[r2SCAN+rVV10 with HSE06 band edges] tetragonal BaS3 (100)/cubic InP (111)B: valence offset (film less substrate) = -0.246 eV, conduction offset (film less substrate) = 0.824 eV